Computed values

trigonal SSe3W2 (space group P3m1, no. 156), neutral W self-interstitial (W(i)), 48-atom simulation cell, with respect to the elemental phases by r2SCAN+rVV10 → defect formation enthalpy ΔH_f 5.62 eV
Sr2AgBi (space group Fm-3m), neutral H interstitial, 32-atom cell, from the pure elements by HSE06 hybrid DFT (remark: doubtful: it includes the strain energy of another functional's geometry) → defect formation enthalpy ΔH_f 0.66 eV
tetragonal Ge3Mg4SnSr2 (space group P-4m2, no. 115), neutral vacant Mg site (Va(Mg)) (site 3 of 3), 30-atom simulation cell, with respect to the elemental phases by DFT (PBEsol) → defect formation enthalpy ΔH_f 0.50 eV
monoclinic Ge2LuO7Y (space group C2, no. 5), neutral vacant Ge site (Va(Ge)), 33-atom simulation cell, with respect to the elemental phases by MACE-MPA-0 (machine-learned potential) → defect formation enthalpy ΔH_f 11.63 eV
monoclinic Ga6N5Sb (space group Pm, no. 6), neutral O interstitial (O(i)), 24-atom simulation cell, with respect to the elemental phases by MACE-MPA-0 (machine-learned potential) → defect formation enthalpy ΔH_f -1.32 eV
orthorhombic AlSc2Si2 (space group Immm, no. 71), neutral vacant Al site (Va(Al)), 40-atom simulation cell, with respect to the elemental phases by DFT (PBEsol) → defect formation enthalpy ΔH_f 1.84 eV
orthorhombic Cd2SeTe (space group Pmm2, no. 25), neutral vacant Cd site (Va(Cd)) (site 1 of 6), 24-atom simulation cell, with respect to the elemental phases by rVV10 (remark: doubtful: it includes the strain energy of another functional's geometry) → defect formation enthalpy ΔH_f 2.87 eV
tetragonal Ru5Sc4W (space group P4/mmm, no. 123), neutral antisite W on the Ru sublattice (W(Ru)) (site 1 of 3), 40-atom simulation cell, with respect to the elemental phases by r2SCAN meta-GGA → defect formation enthalpy ΔH_f 3.18 eV
tetragonal LaRh4Sb3Sr2 (space group P-4m2, no. 115), neutral vacant Sr site (Va(Sr)), 30-atom simulation cell, with respect to the elemental phases by HSE06 hybrid DFT (remark: doubtful: it includes the strain energy of another functional's geometry) → defect formation enthalpy ΔH_f 2.81 eV
tetragonal AlAu2InPd2Ti2 (space group P-4m2, no. 115), neutral antisite In on the Al sublattice (In(Al)), 32-atom simulation cell, with respect to the elemental phases by SevenNet-0 (machine-learned potential) → defect formation enthalpy ΔH_f 0.71 eV
HfPtGa6 (space group R-3m), neutral Pt vacancy, 32-atom cell, from the pure elements by DFT-LDA (remark: doubtful: it includes the strain energy of another functional's geometry) → defect formation enthalpy ΔH_f 2.46 eV
hexagonal HfN4TaZr2 (space group P-6m2, no. 187), neutral antisite Zr on the Hf sublattice (Zr(Hf)), 32-atom simulation cell, with respect to the elemental phases by HSE06 hybrid DFT (remark: doubtful: it includes the strain energy of another functional's geometry) → defect formation enthalpy ΔH_f -0.10 eV
orthorhombic Ga3InP3Sb (space group Pmm2, no. 25), neutral Ga self-interstitial (Ga(i)), 32-atom simulation cell, with respect to the elemental phases by optB86b-vdW (remark: doubtful: it includes the strain energy of another functional's geometry) → defect formation enthalpy ΔH_f 2.52 eV
trigonal Bi2PY3 (space group P-3m1, no. 164), neutral antisite P on the Bi sublattice (P(Bi)), 24-atom simulation cell, with respect to the elemental phases by r2SCAN meta-GGA → defect formation enthalpy ΔH_f -1.06 eV
Pd2Au3In3 (space group P31m), neutral Pd-on-In antisite, 24-atom cell, from the pure elements by HSE06 hybrid DFT (remark: doubtful: it includes the strain energy of another functional's geometry) → defect formation enthalpy ΔH_f 0.51 eV
Mg2PdGa8 (space group P4/mmm), neutral Mg vacancy, 33-atom cell, from the pure elements by MACE-MPA-0 (machine-learned potential) → defect formation enthalpy ΔH_f 0.40 eV